According to HSE06, a pair made of a C dopant on an O site and a Sr dopant on a Hf site in o-HfO2 in Pca21 (lowest-energy configuration for each charge state) (remark: the supercell may bias an open shell's anisotropy; not checked against measurements) has a (0/-1) charge transition level above the VBM at -1.5% hydrostatic volume change of 3.451 eV, a (0/-1) charge transition level above the VBM at -2% biaxial strain in the (001) plane of 3.550 eV and a CTL (0/-1) referenced to the valence band edge at -1% strain, uniaxial loading along [100] of 3.436 eV. According to HSE06, a Pd dopant on a Ga site in CuAu-I ordered InGaAs2 in P-4m2 (chemically ordered alloy, most stable configuration at every charge state) (remark: the spin is unsure; not checked against measurements) has a (+1/0) charge transition level above the VBM at -1.5% hydrostatic volume change of 0.002 eV, a (+1/0) charge transition level above the VBM at +1.5% hydrostatic volume change of 0.011 eV and an ε(+1/0) − E_VBM for the lowest-energy orientation under uniaxial stress along tetragonal [100] at +1% strain of 0.004 eV. At the HSE06 level, Na on Zn's site next to Na on Zn's site in wurtzite ZnO in P63mc (in its lowest form at each charge) (remark: the pair may not be bound; not checked against measurements) shows a (-1/-2) charge transition level above the VBM at -1.5% hydrostatic volume change of 1.065 eV, a (-1/-2) charge transition level above the VBM at +1.5% hydrostatic volume change of 1.110 eV, a (-1/-2) charge transition level above the VBM at -2% biaxial strain in the (001) plane of 1.044 eV, a (-1/-2) charge transition level above the VBM at +2% biaxial strain in the (001) plane of 1.138 eV, a (-1/-2) charge transition level above the VBM at -1% strain under uniaxial stress along [100], most favorable defect orientation of 1.063 eV and a (-1/-2) charge transition level above the VBM at +1% strain under uniaxial stress along [100], most favorable defect orientation of 1.079 eV. At the HSE06 level, Au on Si's site next to interstitial Fe in diamond cubic Si in Fd-3m (in its lowest form at each charge) (remark: the spin is unsure) shows a (+1/0) charge transition level above the VBM at -1.5% hydrostatic volume change of 0.413 eV, a (+1/0) charge transition level above the VBM at +1.5% hydrostatic volume change of 0.417 eV, a charge transition level ε(+1/0) relative to the VBM at -2% biaxial strain in the (001) plane, most favorable defect orientation of 0.341 eV, a charge transition level ε(+1/0) relative to the VBM at +2% biaxial strain in the (001) plane, most favorable defect orientation of 0.141 eV, a (+1/0) charge transition level above the VBM at -1% strain under uniaxial stress along [110], most favorable defect orientation of 0.338 eV and a (+1/0) charge transition level above the VBM at +1% strain under uniaxial stress along [110], most favorable defect orientation of 0.372 eV. At the HSE06 level, a pair made of a Mg dopant on an Al site and a Si dopant on an Al site in theta-Al2O3 (lowest-energy configuration for each charge state) (remark: the pair may not be bound; not checked against measurements) shows a (0/-2) charge transition level above the VBM at -1.5% hydrostatic volume change of 6.589 eV, a (0/-2) charge transition level above the VBM at +1.5% hydrostatic volume change of 6.459 eV, a (0/-2) charge transition level above the VBM at -2% biaxial strain in the (001) plane of 6.524 eV, a CTL (0/-2) referenced to the valence band edge at -1% strain, uniaxial loading along [100] of 6.547 eV and a CTL (0/-2) referenced to the valence band edge at +1% strain, uniaxial loading along [100] of 6.501 eV. According to HSE06, a pair made of a N dopant on an O site and the O vacancy in hafnon (HfSiO4) (lowest-energy configuration for each charge state) (remark: its two charges lie on unlike sites or axes; not checked against measurements) has a (+1/-1) charge transition level above the VBM at -1.5% hydrostatic volume change of 3.746 eV, a (+1/-1) charge transition level above the VBM at +1.5% hydrostatic volume change of 3.814 eV, a (+1/-1) charge transition level above the VBM at -2% biaxial strain in the (001) plane of 3.728 eV, a (+1/-1) charge transition level above the VBM at +2% biaxial strain in the (001) plane of 3.819 eV, a (+1/-1) charge transition level above the VBM at -1% strain under uniaxial stress along [100], most favorable defect orientation of 3.794 eV and a (+1/-1) charge transition level above the VBM at +1% strain under uniaxial stress along [100], most favorable defect orientation of 3.824 eV. According to HSE06, a pair made of a Fe dopant on a Ga site and the N vacancy in hexagonal GaN (lowest-energy configuration for each charge state) (remark: its two charges lie on unlike sites or axes; not checked against measurements) has a (+1/0) charge transition level above the VBM at -1.5% hydrostatic volume change of 1.473 eV, a (+1/0) charge transition level above the VBM at +1.5% hydrostatic volume change of 1.516 eV, a (+1/0) charge transition level above the VBM at -2% biaxial strain in the (001) plane of 1.408 eV, a (+1/0) charge transition level above the VBM at +2% biaxial strain in the (001) plane of 1.433 eV, a (+1/0) charge transition level above the VBM at -1% strain under uniaxial stress along [100], most favorable defect orientation of 1.450 eV and a (+1/0) charge transition level above the VBM at +1% strain under uniaxial stress along [100], most favorable defect orientation of 1.473 eV. According to HSE06, a vanadium dopant on a Sn site in cassiterite (SnO2) (lowest-energy configuration for each charge state) (remark: the supercell may bias an open shell's anisotropy; not checked against measurements) has a (0/-1) charge transition level above the VBM at -1.5% hydrostatic volume change of 2.883 eV, a (0/-1) charge transition level above the VBM at +1.5% hydrostatic volume change of 2.699 eV, a (0/-1) charge transition level above the VBM at -2% biaxial strain in the (001) plane of 2.952 eV, a (0/-1) charge transition level above the VBM at +2% biaxial strain in the (001) plane of 2.657 eV, a CTL (0/-1) referenced to the valence band edge at -1% strain, uniaxial loading along [100] of 2.807 eV and a CTL (0/-1) referenced to the valence band edge at +1% strain, uniaxial loading along [100] of 2.776 eV. According to HSE06, a pair made of an As dopant on a Si site and a Cl dopant on a C site in 4H-SiC (lowest-energy configuration for each charge state) (remark: not checked against measurements) has a (+1/0) charge transition level above the VBM at -1.5% hydrostatic volume change of 2.491 eV, a (+1/0) charge transition level above the VBM at +1.5% hydrostatic volume change of 2.453 eV, a (+1/0) charge transition level above the VBM at -2% biaxial strain in the (001) plane of 2.448 eV, a (+1/0) charge transition level above the VBM at +2% biaxial strain in the (001) plane of 2.299 eV, a (+1/0) charge transition level above the VBM at -1% strain under uniaxial stress along [100], most favorable defect orientation of 2.400 eV and a (+1/0) charge transition level above the VBM at +1% strain under uniaxial stress along [100], most favorable defect orientation of 2.411 eV. According to HSE06, a pair made of a substitutional S dopant and a substitutional S dopant in cubic diamond (C) (lowest-energy configuration for each charge state) has a (+2/+1) charge transition level above the VBM at -1.5% hydrostatic volume change of 2.708 eV, a (+2/+1) charge transition level above the VBM at +1.5% hydrostatic volume change of 2.896 eV, a charge transition level ε(+2/+1) relative to the VBM at -2% biaxial strain in the (001) plane, most favorable defect orientation of 2.231 eV, a charge transition level ε(+2/+1) relative to the VBM at +2% biaxial strain in the (001) plane, most favorable defect orientation of 2.443 eV, a (+2/+1) charge transition level above the VBM at -1% strain under uniaxial stress along [110], most favorable defect orientation of 2.612 eV and a (+2/+1) charge transition level above the VBM at +1% strain under uniaxial stress along [110], most favorable defect orientation of 2.550 eV. At the HSE06 level, a pair made of a Hf dopant on an Y site and an O self-interstitial in cubic Y2O3 (lowest-energy configuration for each charge state) (remark: the supercell may bias an open shell's anisotropy; unreliable, as a carrier is only weakly bound; not checked against measurements) shows a (-1/-2) charge transition level above the VBM at -1.5% hydrostatic volume change of 5.640 eV, a (-1/-2) charge transition level above the VBM at +1.5% hydrostatic volume change of 5.537 eV, a charge transition level ε(-1/-2) relative to the VBM at -2% biaxial strain in the (001) plane, most favorable defect orientation of 5.637 eV, a charge transition level ε(-1/-2) relative to the VBM at +2% biaxial strain in the (001) plane, most favorable defect orientation of 5.485 eV, a (-1/-2) charge transition level above the VBM at -1% strain under uniaxial stress along [110], most favorable defect orientation of 5.606 eV and a (-1/-2) charge transition level above the VBM at +1% strain under uniaxial stress along [110], most favorable defect orientation of 5.572 eV. At the HSE06 level, a substitutional Pt dopant in diamond-cubic Ge in Fd-3m (lowest-energy configuration for each charge state) (remark: the spin is unsure) shows a (+1/0) charge transition level above the VBM at -1.5% hydrostatic volume change of 0.085 eV, a (+1/0) charge transition level above the VBM at +1.5% hydrostatic volume change of 0.099 eV and a (+1/0) charge transition level above the VBM at +1% strain under uniaxial stress along [110], most favorable defect orientation of 0.037 eV. According to HSE06, a pair made of a Be dopant on a B site and a Mg dopant on a B site in c-BN (lowest-energy configuration for each charge state) (remark: not checked against measurements) has a (0/-1) charge transition level above the VBM at -1.5% hydrostatic volume change of 0.543 eV, a (0/-1) charge transition level above the VBM at +1.5% hydrostatic volume change of 0.522 eV, a charge transition level ε(0/-1) relative to the VBM at -2% biaxial strain in the (001) plane, most favorable defect orientation of 0.497 eV, a charge transition level ε(0/-1) relative to the VBM at +2% biaxial strain in the (001) plane, most favorable defect orientation of 0.380 eV, a (0/-1) charge transition level above the VBM at -1% strain under uniaxial stress along [110], most favorable defect orientation of 0.473 eV and a (0/-1) charge transition level above the VBM at +1% strain under uniaxial stress along [110], most favorable defect orientation of 0.489 eV. At the HSE06 level, a vanadium dopant on a Ga site in zinc-blende GaAs in F-43m (lowest-energy configuration for each charge state) shows a (0/-1) charge transition level above the VBM at -1.5% hydrostatic volume change of 1.222 eV, a charge transition level ε(0/-1) relative to the VBM at -2% biaxial strain in the (001) plane, most favorable defect orientation of 1.123 eV, a (0/-1) charge transition level above the VBM at -1% strain under uniaxial stress along [110], most favorable defect orientation of 1.139 eV and a (0/-1) charge transition level above the VBM at +1% strain under uniaxial stress along [110], most favorable defect orientation of 1.134 eV. At the HSE06 level, a pair made of a Be dopant on a Ga site and a C dopant on an O site in monoclinic Ga2O3 (lowest-energy configuration for each charge state) (remark: the pair may not be bound; not checked against measurements) shows a (+1/-1) charge transition level above the VBM at -1.5% hydrostatic volume change of 3.153 eV, a (+1/-1) charge transition level above the VBM at +1.5% hydrostatic volume change of 3.238 eV, a (+1/-1) charge transition level above the VBM at -2% biaxial strain in the (001) plane of 3.346 eV, a (+1/-1) charge transition level above the VBM at +2% biaxial strain in the (001) plane of 3.000 eV, a CTL (+1/-1) referenced to the valence band edge at -1% strain, uniaxial loading along [100] of 3.233 eV and a CTL (+1/-1) referenced to the valence band edge at +1% strain, uniaxial loading along [100] of 3.159 eV. At the HSE06 level, a pair made of an Al dopant on a Si site and an As dopant on a Si site in low quartz (SiO2) (lowest-energy configuration for each charge state) (remark: the pair may not be bound; not checked against measurements) shows a (0/-2) charge transition level above the VBM at -1.5% hydrostatic volume change of 5.453 eV, a (0/-2) charge transition level above the VBM at +1.5% hydrostatic volume change of 5.385 eV, a (0/-2) charge transition level above the VBM at -2% biaxial strain in the (001) plane of 5.475 eV, a (0/-2) charge transition level above the VBM at +2% biaxial strain in the (001) plane of 5.353 eV, a (0/-2) charge transition level above the VBM at -1% strain under uniaxial stress along [100], most favorable defect orientation of 5.435 eV and a (0/-2) charge transition level above the VBM at +1% strain under uniaxial stress along [100], most favorable defect orientation of 5.399 eV. At the HSE06 level, Ge on La's site next to Ge on La's site in hexagonal La2O3 in P-3m1 (in its lowest form at each charge) (remark: the pair may not be bound; not checked against measurements) shows a (+2/0) charge transition level above the VBM at -1.5% hydrostatic volume change of 2.916 eV, a (+2/0) charge transition level above the VBM at +1.5% hydrostatic volume change of 2.944 eV, a (+2/0) charge transition level above the VBM at -2% biaxial strain in the (001) plane of 2.925 eV, a (+2/0) charge transition level above the VBM at +2% biaxial strain in the (001) plane of 2.844 eV, a (+2/0) charge transition level above the VBM at -1% strain under uniaxial stress along [100], most favorable defect orientation of 2.943 eV and a (+2/0) charge transition level above the VBM at +1% strain under uniaxial stress along [100], most favorable defect orientation of 2.993 eV. According to HSE06, C on N's site next to Hf on Al's site in wurtzite AlN in P63mc (in its lowest form at each charge) (remark: not checked against measurements) has a (0/-1) charge transition level above the VBM at -1.5% hydrostatic volume change of 5.621 eV, a (0/-1) charge transition level above the VBM at -2% biaxial strain in the (001) plane of 5.760 eV, a (0/-1) charge transition level above the VBM at -1% strain under uniaxial stress along [100], most favorable defect orientation of 5.610 eV and a (0/-1) charge transition level above the VBM at +1% strain under uniaxial stress along [100], most favorable defect orientation of 5.529 eV.